a-In-Ga-O (cation ratio In:Ga = 1:5), Ga atom (bonded to 4 O at 1.82 to 1.88 Å) (the higher in coupling of 2 such), undefected host, quenched structure no. 5 | r²SCAN (remark: such values missed their lab check; a learned potential made the glass) | C_Q(⁷¹Ga): 15.4 MHz | ηQ: 0.72
amorphous Ga2O3, Ga atom (bonded to 4 O at 1.82 to 1.87 Å) (the lower in coupling of 2 such), defect-free, quenched sample 8 | r²SCAN (remark: such values missed their lab check; a learned potential made the glass) | C_Q(⁷¹Ga): -16.0 MHz | ηQ: 0.20
a-Ga-Zn-O (cation ratio Ga:Zn = 5:1), Ga atom (bonded to 4 O at 1.81 to 1.85 Å) (the highest in coupling of 3 such), undefected host, quenched structure no. 6 | r²SCAN (remark: such values missed their lab check; a learned potential made the glass; the sign means little, as η is near 1) | C_Q(⁷¹Ga): 14.0 MHz | ηQ: 0.95
a-Ga-Zn-O (cation ratio Ga:Zn = 2:1), Ga atom (bonded to 4 O; 2.36 Å from the defect) at interstitial H (charge -1; as a hydroxyl; nearest metals Ga at 2.4 Å, Ga at 2.6 Å, Ga at 2.8 Å, Ga at 2.9 Å and Ga at 3.1 Å) | LAK on r²SCAN geometries (remark: such values missed their lab check; a learned potential made the glass; metals trap two of the electrons) | C_Q(⁷¹Ga): -13.3 MHz
amorphous In-Ga-Zn oxide (In:Ga:Zn = 3:1:1), Ga atom (bonded to 4 O and 1 H; to 4 O without the defect; 2.04 Å from the defect) at an O vacancy with one H 2.8 Å away (charge -1; as H on metal; the missing O was bonded to 3 In; the metals nearest to the vacant site are In at 1.6 Å, In at 1.8 Å, In at 2.3 Å, In at 3.2 Å and Ga at 3.6 Å) | LAK on r²SCAN geometries (remark: such values missed their lab check; a learned potential made the glass; it may ionize in a larger cell; metals trap two of the electrons, and in HSE06 such forms are almost never as stable as charge +1) | C_Q(⁷¹Ga): 16.5 MHz
a-Ga-Zn-O (cation ratio Ga:Zn = 1:1), Ga atom (with a share of the trapped electrons; neighbours O at 1.89, 1.93 and 1.98 Å; nearest metal Ga at 2.54 Å; 1.55 Å from the defect) at an O vacancy (charge 0; the missing O was bonded to 2 Ga and 1 Zn; nearest metals Ga at 1.5 Å, Ga at 1.7 Å, Zn at 2.5 Å, Ga at 3.5 Å and Ga at 3.8 Å) | LAK on r²SCAN geometries (remark: such values missed their lab check; a learned potential made the glass) | C_Q(⁷¹Ga): 26.9 MHz | ηQ: 0.79
amorphous Ga-Zn oxide (Ga:Zn = 1:2), Ga atom (bonded to 5 O; 3.25 Å from the defect) at an O vacancy holding one H (charge +1; as H on metal; the missing O was bonded to 1 Ga and 2 Zn; nearest metals Ga at 1.7 Å, Zn at 1.9 Å, Zn at 3.3 Å, Zn at 3.3 Å and Ga at 3.3 Å) | LAK on r²SCAN geometries (remark: such values missed their lab check; a learned potential made the glass; the sign means little, as η is near 1) | C_Q(⁷¹Ga): -26.9 MHz
amorphous In-Ga-Zn oxide (In:Ga:Zn = 2:1:2), Ga atom (bonded to 5 O; to 4 O without the defect; 3.36 Å from the defect) at interstitial H (charge -1; as H on metal; nearest metals Ga at 1.7 Å, In at 1.8 Å, Zn at 3.0 Å, In at 3.0 Å and Zn at 3.1 Å) | r²SCAN (remark: such values missed their lab check; a learned potential made the glass; usually not the lowest form at this charge; includes a lasting rearrangement of the glass) | C_Q(⁷¹Ga): 13.0 MHz | ηQ: 0.57
underdense amorphous InGaZnO4 of density 5.53 g/cm³, Ga atom (bonded to 4 O; 2.82 Å from the defect) at interstitial H (charge +1; as a hydroxyl; nearest metals Ga at 2.3 Å, Zn at 2.3 Å, Zn at 2.7 Å, Ga at 2.8 Å and In at 3.0 Å) | r²SCAN (remark: such values missed their lab check; a learned potential made the glass) | C_Q(⁷¹Ga): 15.4 MHz | ηQ: 0.41
a-In-Ga-O (cation ratio In:Ga = 1:1), Ga atom (bonded to 4 O; 2.70 Å from the defect) at an O vacancy (charge +2; the missing O was bonded to 3 In and 1 Ga; nearest metals In at 2.4 Å, In at 2.5 Å, Ga at 2.7 Å, In at 2.7 Å and Ga at 3.2 Å) | HSE06 on r²SCAN geometries (remark: such values missed their lab check; a learned potential made the glass; the structure isn't a minimum in HSE06) | C_Q(⁷¹Ga): 18.9 MHz
In-Ga-Zn oxide (amorphous, 1:4:1 metal atomic ratio), Ga atom (bonded to 5 O; to 4 O without the defect; 3.66 Å from the defect) at an O vacancy holding one H (charge -1; as H on metal; the missing O was bonded to 1 In, 1 Ga and 1 Zn; nearest metals Ga at 1.7 Å, In at 2.0 Å, Zn at 2.2 Å, Ga at 3.2 Å and Ga at 3.7 Å) | r²SCAN (remark: such values missed their lab check; a learned potential made the glass; metals trap two of the electrons, and in HSE06 such forms are almost never as stable as charge +1) | C_Q(⁷¹Ga): -19.5 MHz | ηQ: 0.70
In-Ga-Zn oxide (amorphous, 4:1:1 metal atomic ratio), Ga atom (with a share of the trapped electrons; neighbours O at 1.88, 1.88 and 1.90 Å; nearest metal In at 2.68 Å; 1.61 Å from the defect) at an O vacancy holding one H (charge -1; as H on metal; the missing O was bonded to 1 In and 2 Ga; nearest metals Ga at 1.6 Å, In at 1.7 Å, Ga at 2.1 Å, In at 3.5 Å and In at 3.6 Å) | r²SCAN (remark: such values missed their lab check; a learned potential made the glass; it may ionize in a larger cell; metals trap two of the electrons, and in HSE06 such forms are almost never as stable as charge +1; the sign means little, as η is near 1) | C_Q(⁷¹Ga): 11.1 MHz | ηQ: 0.81
a-In-Ga-O (cation ratio In:Ga = 1:2), Ga atom (bonded to 4 O at 1.81 to 1.91 Å) (the lower in coupling of 2 such), undefected host, quenched structure no. 4 | HSE06 on r²SCAN geometries (remark: such values missed their lab check; a learned potential made the glass) | C_Q(⁷¹Ga): -19.0 MHz
In-Ga-Zn oxide (amorphous, 3:2:1 metal atomic ratio), Ga atom (bonded to 4 O; 2.65 Å from the defect) at an O vacancy holding one H (charge -1; as H on metal; the missing O was bonded to 1 In, 2 Ga and 1 Zn; nearest metals Ga at 1.8 Å, Ga at 2.2 Å, In at 2.5 Å, Ga at 3.0 Å and Zn at 3.2 Å) | HSE06 on r²SCAN geometries (remark: such values missed their lab check; a learned potential made the glass; it may ionize in a larger cell; metals trap two of the electrons, and in HSE06 such forms are almost never as stable as charge +1; includes a lasting rearrangement of the glass) | C_Q(⁷¹Ga): 8.9 MHz
In-Ga-Zn oxide (amorphous, 2:3:1 metal atomic ratio), Ga atom (bonded to 4 O; to 5 O without the defect; 2.66 Å from the defect) at an O vacancy holding two H (charge +2; as one H on metal and a hydroxyl; the missing O was bonded to 2 In and 2 Ga; nearest metals Ga at 1.9 Å, Ga at 2.4 Å, In at 2.5 Å, In at 3.0 Å and In at 3.4 Å) | HSE06 on r²SCAN geometries (remark: such values missed their lab check; a learned potential made the glass) | C_Q(⁷¹Ga): -13.3 MHz
In-Ga-Zn oxide (amorphous, 1:2:1 metal atomic ratio), Ga atom (bonded to 5 O at 1.86 to 1.96 Å), undefected host, quenched structure no. 5 | r²SCAN (remark: such values missed their lab check; a learned potential made the glass) | C_Q(⁷¹Ga): 8.0 MHz | ηQ: 0.65
a-Ga-Zn-O (cation ratio Ga:Zn = 1:5), Ga atom (bonded to 4 O; 3.77 Å from the defect) at interstitial H (charge -1; as H on metal; nearest metals Zn at 1.7 Å, Zn at 2.0 Å, Zn at 2.4 Å, Zn at 2.5 Å and Zn at 2.9 Å) | HSE06 on r²SCAN geometries (remark: such values missed their lab check; a learned potential made the glass; usually not the lowest form at this charge; the sign means little, as η is near 1) | C_Q(⁷¹Ga): -12.4 MHz